Crystal & Symmetry & Method & Remark & Bulk modulus B$_{0}$ [GPa] \\
\hline
AsP$_{5}$ & Cm & rev-vdW-DF2 & - & 33 \\
Rb2CdCl2Br2 & I4/mmm & SOGGA & - & 20 \\
NbCoSi & F$\bar{4}$3m & DFT-PBEsol & - & 210 \\
BaLaCu$_{4}$ & P6/mmm & PET-OMat-S (machine-learned potential) & - & 50 \\
HfTiSi & P$\bar{6}$2m & DFT-PBEsol & - & 153 \\
Cu$_{2}$O$_{3}$ & Fdd2 & DFT-r2SCAN & - & 117 \\
ordered Ga$_{0.25}$Al$_{0.75}$P$_{0.75}$As$_{0.25}$ & Pmm2 & DFT-r2SCAN & - & 86 \\
ordered K$_{0.5}$Rb$_{0.5}$CaAs$_{0.5}$Sb$_{0.5}$ & P4mm & DFT (LDA) & - & 23 \\
ordered ZnSe$_{0.375}$Te$_{0.625}$ & P3m1 & Stillinger-Weber (force field) & - & 72 \\
Nb$_{2}$WB$_{6}$ & R$\bar{3}$m & DFT-HSE06 & - & 313 \\
AlB3N4 & P-43m & PET-OMAD-S (machine-learned potential) & - & 304 \\
RbMgBiBr$_{6}$ & P312 & PET-OMat-S (machine-learned potential) & - & 11 \\
Be$_{3}$Zn$_{3}$S$_{2}$Se$_{4}$ & Cm & SevenNet-l3i5 (machine-learned potential) & - & 71 \\
Ag$_{2}$CuAl & P2/m & DFT-PBEsol & - & 127 \\
Ba2FeAgO6 & Fm-3m & DFT-PBEsol & not the ground state & 126 \\
Cl$_2$La$_2$O$_6$SSe & Pm, monoclinic & MACE-MPA-0+D3(BJ) (machine-learned potential) & - & 39 \\
CaScSeS & R3m & DFT-PBEsol & - & 76 \\
ordered Zn$_{0.5}$Cd$_{0.5}$Ga$_{2}$O$_{4}$ & C2/m & MACE-MPA-0 (machine-learned potential) & - & 169 \\
Ru$_{2}$CoAl$_{3}$ & P4/mmm & SevenNet-l3i5 (machine-learned potential) & - & 207 \\
Mg$_{2}$Hf$_{3}$GeO$_{10}$ & Cm & MACE-MPA-0 (machine-learned potential) & - & 131 \\
RuNi$_{2}$Al$_{3}$ & P4/mmm & PET-OMat-S (machine-learned potential) & - & 167 \\
BaCaAuGa & R3m & PET-OMAD-S (machine-learned potential) & - & 27 \\
ordered Cd$_{0.5}$Hg$_{0.5}$Se$_{0.25}$S$_{0.25}$Te$_{0.5}$ & Pm & DFT-PBEsol & - & 47 \\
ordered Mg$_{0.5}$Zn$_{0.5}$Y$_{2}$ScN & I4/mmm & DFT-HSE06 & - & 88 \\
TlHGeF$_{6}$ & P1 & DFT-PBEsol & - & 12 \\
CdLaSn & P6$_{3}$/mmc & SevenNet-0 (machine-learned potential) & - & 44 \\
ordered Sc$_{0.5}$In$_{0.5}$N & Pmn2$_{1}$ & DFT-PBEsol & - & 141 \\
Ta3W5 & I-4m2 & DFT-PBEsol & - & 279 \\
ordered In$_{0.5}$Ga$_{0.25}$Al$_{0.25}$Sb & P3m1 & PET-OMAD-S (machine-learned potential) & - & 45 \\
IrPtNi$_{2}$Si$_{2}$ & P4mm & SevenNet-l3i5 (machine-learned potential) & - & 264 \\
CaCu$_{2}$GaSi & I4mm & DFT-HSE06 & - & 79 \\
B33 HfNi & Cmcm & PET-OMAD-S (machine-learned potential) & - & 146 \\